Calculated properties

At the HSE06 level, a complex of nitrogen replacing oxygen and chlorine replacing oxygen in m-zirconium dioxide (charge +1, spin 1/2, on the O site with 3 Zr at a mean 2.09 Å and the O site with 3 Zr at a mean 2.09 Å, about C1 symmetry, nucleus: Cl with 3 Zr at 2.42 to 2.63 Å and 3 O at 2.65 to 2.71 Å, part of the defect, 2.8 Å from the atom with the most spin) (remark: this charge is never the stable one; the isotropic part lacks core polarization; in a test radical the isotropic part was over 25% off the all-electron value) shows a ³⁵Cl principal hyperfine coupling constant of smallest magnitude of -0.61 MHz, a chlorine-35 hyperfine interaction principal value of second-largest magnitude of -1.00 MHz and a ³⁵Cl A-tensor eigenvalue with the largest absolute value of 1.05 MHz.